Computed values

We ran GGA-PBEsol on Hf<sub>2</sub>WTiO<sub>8</sub> in Cmmm (remark: doubtful) and found that its density of states within about 0.4 eV of the Fermi level is 0.506 states/eV per atom.
We ran r²SCAN on PdAu<sub>4</sub>Cu<sub>3</sub>Sn<sub>4</sub> in C2/m (-2.4% uniaxial strain along [001]) and found that its density of states within about 0.4 eV of the Fermi level is 0.317 states/eV per atom and its uniaxial stress, positive in tension is -2.747 GPa.
We ran GGA-PBE on Fe<sub>4</sub>Ta<sub>2</sub>O<sub>9</sub> in P-3c1 (-1.5% biaxial strain in the (0001) plane) and found that its density of states within about 0.4 eV of the Fermi level is 0.531 states/eV per atom, its spin polarisation near the Fermi level is -99.62 %, its largest spin moment on one atom is 3.596 μB, its energy relative to the unstrained cell is 4.167 meV/atom and its mean in-plane stress, positive in tension is -3.802 GPa.
When Co<sub>3</sub>NiSi<sub>8</sub> in I4/mmm (-1% biaxial strain in the (001) plane) is calculated with GGA-PBEsol, the density of states within about 0.4 eV of the Fermi level is 0.265 states/eV per atom.